At the TM level, Zr8AlIn in P4/m shows a ΔH_f of -0.19 eV/atom. At the r2SCAN level, rhombohedral Y2Ga2AlN5 in R3m, rhombohedral shows a ΔH_f of -1.02 eV/atom. According to MS2, TiPtCuAl in F-43m (remark: doubtful: it includes the strain energy of another functional's geometry) has a ΔH_f of -0.74 eV/atom. At the PET-OMAD-S (machine-learned potential) level, trigonal Ga5AlAs4Bi2 in P3m1, trigonal shows a ΔH_f of -0.15 eV/atom. At the r2SCAN+rVV10 level, cubic Hf3Bi in Pm-3n, cubic shows a ΔH_f of -0.07 eV/atom. At the PET-OMAD-S (machine-learned potential) level, orthorhombic Rb4Br3I in Cmmm, orthorhombic shows a ΔH_f of -1.78 eV/atom. According to HSE06, tetragonal Ag2CdGeS4 in I-42m, tetragonal has a ΔH_f of -0.43 eV/atom. At the vdW-DF-C09 level, triclinic Zn2Pb2BiAsSb2 in P1, triclinic shows a ΔH_f of 0.17 eV/atom. At the r2SCAN-L level, hexagonal ZrAg3 in P63/mmc, hexagonal shows a ΔH_f of 0.08 eV/atom. At the revTPSS level, CoRhPt4Al6 in I4/mmm (remark: doubtful: it includes the strain energy of another functional's geometry) shows a ΔH_f of -0.88 eV/atom. According to PBEsol, HgCd3STe3 in Amm2 has a ΔH_f of -0.33 eV/atom. At the SevenNet-0 (machine-learned potential) level, hexagonal Mg3ZnO4 in P-6m2, hexagonal shows a ΔH_f of -2.36 eV/atom.